Computed values

α-quartz silicon dioxide (P3_221, no. 154), Ge replacing Si, charge -1, spin 1/2, about C1 symmetry, nucleus: Si with 4 O at 1.58 to 1.63 Å, 3.22 Å from the atom with the most spin | DFT-HSE06 (remark: a lower, rearranged state exists) | integrated spin magnetization in the atom's Voronoi volume: 0.005 electrons | net s-electron spin within the atom's projector augmented-wave sphere: 0.003 electrons | spin-up minus spin-down p occupation in the atom's PAW sphere: 0.003 electrons
one Ti atom filling a monovacancy 2.4 Å beneath the Al(111) surface | rev-vdW-DF2 (remark: this method missed its lab check on pure metals) | ΔE_sub (Ti from Ti(s), Al to Al(s)): -1.00 eV | segregation energy E_seg with respect to the same type of site at a depth of 4.7 Å (negative if this site is favoured): 0.25 eV
melt-quenched amorphous InGaZnO4 (quench rate 270 K/ps), O atom (bonded to 2 In and 1 Ga; 3.75 Å from the defect) at interstitial H (charge +1; as a hydroxyl; nearest metals Zn at 2.4 Å, Zn at 2.5 Å, Zn at 2.6 Å, Ga at 2.6 Å and In at 2.6 Å) | DFT-r2SCAN (remark: such values missed their lab check; a learned potential made the glass) | ¹⁷O NMR quadrupolar coupling parameter C_Q: 3.18 MHz | EFG tensor asymmetry: 0.47
non-crystalline In-Ga oxide of metal composition In:Ga = 3:1, O atom (bonded to 3 In at 2.05 to 2.18 Å), defect-free quenched configuration #1 | LAK on r2SCAN geometries (remark: such values missed their lab check; a learned potential made the glass) | ¹⁷O NMR quadrupolar coupling parameter C_Q: 5.52 MHz
m-ZrO2(-111) hydroxylated with 4.5 bridging OH nm⁻², full inhibitor layer of butanethiol (bound by BuSH + OH* → C4H9S* + H2O), supercell area 1.33 nm², surface density 3.0 molecules per nm² | r2SCAN+rVV10 | energy of the highest occupied electronic state of the slab with respect to the vacuum level: -5.61 eV | conduction-band edge of the slab with respect to the vacuum level: -2.43 eV
wurtzite AlN with Zn on 8.33% of the cation sites and Zr on 8.33% of the cation sites, (0001) film at -2% biaxial strain, one quasi-random Al40Zn4Zr4N48 cell | r2SCAN+rVV10 | effective coordination of N atoms: 3.9 | mean interatomic distance from N to its bonded neighbors: 1.895 Å
a bilayer of WSSe (S-W-Se from the bottom) midway between AbA BaB and AbA CbC stacking, sites lettered from the bottom, anions in capitals | rev-vdW-DF2 (remark: not checked against measurements; sensitive to the choice of valence shells) | relative energy with respect to AbA BaB stacking: 24.06 meV per unit cell | d_int (distance between the layers' facing atomic planes): 3.255 Å
interstitial H2 in a-InGaZnO with In:Ga:Zn = 3:1:1, mean over sites next to voids | HISS + transition-state theory with r2SCAN prefactors (remark: a learned potential made the glass; not checked against measurements) | common logarithm of the H2 jump rate over the lowest barrier, per second, 100 °C, charge state 0: -2.5 | common logarithm of the H2 jump rate over the lowest barrier, per second, 250 °C, charge state 0: 1.7 | common logarithm of the H2 jump rate over the lowest barrier, per second, 400 °C, charge state 0: 4.0